First-principles data

* Hf2Zr4TiN7 (Cm), neutral N vacancy (site 4 of 7), 42-atom cell: DFT (PBEsol) density of states within about 0.4 eV of the Fermi energy 0.345 states/eV per atom
* Ca2Au3Zn4Sn (C222), Pd substituting for Au (8-fold site), 1 in 9: DFT (PBEsol) density of states within about 0.4 eV of the Fermi energy 0.407 states/eV per atom
* PtSb5Ti10 (I422), neutral antisite Ti on the Sb sublattice (next to 10 Ti), periodic cell with 32 atoms: DFT (PBEsol) density of states within about 0.4 eV of the Fermi energy 1.005 states/eV per atom
* C5MoTi2V2 (R3m): hybrid DFT (HSE06) density of states within about 0.4 eV of the Fermi energy 0.338 states/eV per atom
* CdI2-type Te2Zr: DFT (LDA) density of states within about 0.4 eV of the Fermi energy 0.347 states/eV per atom
* Ba2Ag4Ga3Al (C222), Cu substituting for Ag (site 1 of 3), 1 in 12: hybrid DFT (HSE06) (remark: doubtful: the cells may differ in a second way, such as a distortion that only some of them made, so their differences needn't come from the stated change) density of states within about 0.4 eV of the Fermi energy 0.472 states/eV per atom
* InMg2Ru (P63/mmc): hybrid DFT (HSE06) density of states within about 0.4 eV of the Fermi energy 0.400 states/eV per atom
* C3Nb2VW (R3m): HSE03 density of states within about 0.4 eV of the Fermi energy 0.307 states/eV per atom
* BiCu6SbSe8 (Amm2): DFT (PBEsol) density of states within about 0.4 eV of the Fermi energy 0.543 states/eV per atom, enthalpy of mixing ΔH_mix from the Pmm2 end members Cu3SbSe4 and Cu3BiSe4 -0.818 meV per atom
* Ni5Pt3 (C2/m), substitutional Fe on the Ni site (next to 9 Ni and 3 Pt), sublattice concentration 1/15: hybrid DFT (HSE06) (remark: doubtful: the cells may be in different spin or electronic states, so their differences needn't come from the stated change) density of states within about 0.4 eV of the Fermi energy 0.256 states/eV per atom, spin polarisation near the Fermi level 2.35 %, total spin moment m_s of the cell 19.96 μB, maximum spin magnetic moment on a single atom 3.535 μB
* TiMoReS6, neutral Mo-on-S antisite (next to 2 Mo and 1 Ti) in a sheet, 27-atom cell: DFT (PBEsol) density of states within about 0.4 eV of the Fermi energy 0.224 states/eV per atom
* beta-AuTi3 (Pm-3n), substitutional Fe on the Ti site, sublattice concentration 1/24: hybrid DFT (HSE06) (remark: doubtful: the cells may be in different spin or electronic states, so their differences needn't come from the stated change) density of states within about 0.4 eV of the Fermi energy 0.478 states/eV per atom